Computed values

| crystal | space group | functional | calculated band-gap energy (incl. SOC) [eV] |
|---|---|---|---|
| orthorhombic HfNiRhIr | Pmmm | r²SCAN | 0.00 |